[LAK] Sb2Se2Te (R3m), atomically thin sheet, number of layers: 3 (remark: doubtful): electron affinity = 5.21 eV
[HSE06] CdHgS2 (R3m), (11-20) surface, 8.4 Å film: electron affinity = 4.41 eV